Calculated properties

PBEsol+D3(BJ) run on orthorhombic Cu₂SnS₃(1 1 0) surface (Cmc2₁, no. 36), 11.4-Å-thick slab (remark: doubtful: it includes the strain energy of another functional's geometry) finished: E_surf = 0.84 J m-2